Calculated properties

PtNi2V2 (Immm) / r²SCAN / average volume per atom 12.5 Å³ per atom